{"formula": "single Zn atom on freestanding 1H-MoS₂ monolayer with two adjacent S vacancies in the top S layer", "xc": "HSE06+rVV10 on r2SCAN+rVV10 geometries", "remark": "not checked against measurements; assumes that the spin changes freely", "penetration barrier from above, relative to the landing site [eV]": 3.79, "crossing barrier from the lower face to the upper face, with the landed adatom as initial state [eV]": 2.69}
{"formula": "Nb (single atom) / free-standing pristine 1L 1H-WS₂", "xc": "RPBE on r2SCAN+rVV10 geometries", "remark": "not checked against measurements; a trap on the path costs more to leave; assumes that the spin changes freely", "Eb for penetration through the sheet, from the landing site [eV]": 3.34}
{"formula": "Pt single atom + V_Se(top) in free-standing GaSe monolayer", "xc": "RPBE on r2SCAN+rVV10 geometries", "remark": "not checked against measurements; the path crosses beside the opening; a trap on the path costs more to leave; from below, a trap on the path costs more to leave", "penetration barrier from above, relative to the landing site [eV]": 2.87, "crossing barrier from the lower face to the upper face, with the landed adatom as initial state [eV]": 0.29}
{"formula": "one Mg atom on a perfect, vacancy-free 1T-HfSe₂ ML sheet (freestanding)", "xc": "rev-vdW-DF2 on r2SCAN+rVV10 geometries", "remark": "not checked against measurements; may not be converged", "Eb for penetration through the sheet, from the landing site [eV]": 2.76}
{"formula": "Rh adatom on freestanding 1H-MoS₂ (monolayer, ε = 4% biaxial tension) with one S vacancy on each side, nearest to each other", "xc": "r2SCAN+rVV10", "remark": "not checked against measurements; may not be converged; leaving the opening costs more", "Eb for penetration through the sheet, from the landing site [eV]": 0.41, "penetration barrier through the sheet from the most stable site [eV]": 0.52}
{"formula": "one Zn atom on a free-standing h-BN sheet, one layer thick, with a 21.8° grain boundary built from 5-7 dislocation cores with B-B bonds", "xc": "RPBE on r2SCAN+rVV10 geometries", "remark": "not checked against measurements", "penetration barrier from above, relative to the landing site [eV]": 5.02, "crossing barrier from the lower face to the upper face, with the landed adatom as initial state [eV]": 5.00}
{"formula": "one K atom on a perfect, vacancy-free 1T-HfSe₂ ML sheet (freestanding)", "xc": "RPBE on r2SCAN+rVV10 geometries", "remark": "not checked against measurements; may not be converged", "Eb for penetration through the sheet, from the landing site [eV]": 5.59}
{"formula": "Al single atom + V_S(top) in free-standing GaS monolayer", "xc": "r2SCAN+rVV10", "remark": "not checked against measurements; a trap on the path costs more to leave; from below, a trap on the path costs more to leave", "penetration barrier from above, relative to the landing site [eV]": 1.68, "crossing barrier from the lower face to the upper face, with the landed adatom as initial state [eV]": 1.44}
{"formula": "isolated Sb atom on free-standing monolayer 1H-MoS₂ with one ring bounded by three vacant S columns", "xc": "rev-vdW-DF2 on r2SCAN+rVV10 geometries", "remark": "not checked against measurements; leaving the opening costs more", "Eb for penetration through the sheet, from the landing site [eV]": 1.77}
{"formula": "Na single atom on free-standing 1H-phase MoS₂ monolayer with one Re dopant occupying one Mo site", "xc": "rev-vdW-DF2 on r2SCAN+rVV10 geometries", "remark": "not checked against measurements", "Eb for penetration through the sheet, from the landing site [eV]": 7.17}
{"formula": "single Ta atom on freestanding 1H-WS₂ monolayer with two adjacent S vacancies in the top S layer", "xc": "r2SCAN+rVV10", "remark": "not checked against measurements; from below, a trap on the path costs more to leave; the highest hop lies on one face, not in the crossing; assumes that the spin changes freely", "penetration barrier from above, relative to the landing site [eV]": 4.44, "crossing barrier from the lower face to the upper face, with the landed adatom as initial state [eV]": 1.09}
{"formula": "single Li atom on a pristine 2D GaSe sheet, one monolayer thick and freestanding", "xc": "r2SCAN+rVV10", "remark": "not checked against measurements", "Eb for penetration through the sheet, from the landing site [eV]": 0.96}
{"formula": "one indium atom on an unsupported 1H-WSe₂ monolayer with two neighbouring columns of selenium removed", "xc": "RPBE on r2SCAN+rVV10 geometries", "remark": "not checked against measurements; the highest hop lies on one face, not in the crossing; leaving the opening costs more", "Eb for penetration through the sheet, from the landing site [eV]": 1.02}
{"formula": "one Sc atom on a free-standing graphene membrane with a N-substituted one-ring nanopore (6 C atoms missing, 6 rim atoms replaced by N)", "xc": "r2SCAN+rVV10", "remark": "not checked against measurements; the atom falls into the opening, which then holds it; leaving the opening costs more", "Eb for penetration through the sheet, from the landing site [eV]": 0.00}
{"formula": "one iridium atom on an unsupported 1H-WS₂ monolayer with two neighbouring columns of sulfur removed", "xc": "HSE06+rVV10 on r2SCAN+rVV10 geometries", "remark": "not checked against measurements; leaving the opening costs more", "Eb for penetration through the sheet, from the landing site [eV]": 1.20}
{"formula": "one Pb atom on free-standing monolayer 1H-TaS2 with one Ta vacancy", "xc": "RPBE on rev-vdW-DF2 geometries", "remark": "not checked against measurements", "Eb for penetration through the sheet, from the landing site [eV]": 1.13}
{"formula": "one Ru atom on free-standing pristine graphene, at 4% biaxial tension", "xc": "r2SCAN+rVV10", "remark": "not checked against measurements; assumes that the spin changes freely", "Eb for penetration through the sheet, from the landing site [eV]": 6.37}
{"formula": "one Cu atom on free-standing monolayer 1H-MoSe2 with one Mo vacancy", "xc": "HSE06+rVV10 on r2SCAN+rVV10 geometries", "remark": "not checked against measurements; leaving the opening costs more; this method shows no barrier at that structure", "Eb for penetration through the sheet, from the landing site [eV]": -0.03}
{"formula": "one Mo atom on free-standing monolayer 1H-MoSe2 with one Se vacancy in the upper face", "xc": "HSE06+rVV10 on r2SCAN+rVV10 geometries", "remark": "not checked against measurements; the top is a crossing of two electronic states; from below, a trap on the path costs more to leave; assumes that the spin changes freely", "penetration barrier from above, relative to the landing site [eV]": 3.15, "crossing barrier from the lower face to the upper face, with the landed adatom as initial state [eV]": 0.81}
{"formula": "Re (single atom) / free-standing pristine 1L 1H-TaS₂", "xc": "RPBE on rev-vdW-DF2 geometries", "remark": "not checked against measurements", "Eb for penetration through the sheet, from the landing site [eV]": 2.82}
{"formula": "one Ta atom on free-standing monolayer 1H-MoS2 with two neighbouring S vacancies in the upper face", "xc": "rev-vdW-DF2 on r2SCAN+rVV10 geometries", "remark": "not checked against measurements; from below, a trap on the path costs more to leave; leaving the opening costs more", "penetration barrier from above, relative to the landing site [eV]": 3.05, "crossing barrier from the lower face to the upper face, with the landed adatom as initial state [eV]": 0.24}
{"formula": "single-atom Au on a suspended graphene monolayer with a 21.8° misorientation tilt grain boundary built from pentagons and heptagons", "xc": "RPBE on r2SCAN+rVV10 geometries", "remark": "not checked against measurements", "Eb for penetration through the sheet, from the landing site [eV]": 6.72}
{"formula": "one Na atom on free-standing monolayer 1T-TiS2 with two S vacancies, one in each face and as close as they can be", "xc": "RPBE on r2SCAN+rVV10 geometries", "remark": "not checked against measurements; the empty opening is metastable; assumes that the spin changes freely", "Eb for penetration through the sheet, from the landing site [eV]": 1.97}
{"formula": "one Rh adatom on free-standing monolayer 1T-PtSe₂ with one Pt vacancy", "xc": "RPBE on r2SCAN+rVV10 geometries", "remark": "not checked against measurements; may not be converged; a trap on the path costs more to leave; from below, a trap on the path costs more to leave; leaving the opening costs more", "penetration barrier from above, relative to the landing site [eV]": 0.29, "crossing barrier from the lower face to the upper face, with the landed adatom as initial state [eV]": 2.97}